{"compound": "Mg₂Mo₃O₈", "space_group": "P6₃mc, #186", "method": "r2SCAN+rVV10", "remark": "doubtful: it includes the strain energy of another functional's geometry", "formation energy [eV/atom]": -2.5}
{"compound": "AgSnSb", "space_group": "F-43m", "system": "(110) surface, 11.9 Å film", "method": "WC", "calculated band gap [eV]": 0.0}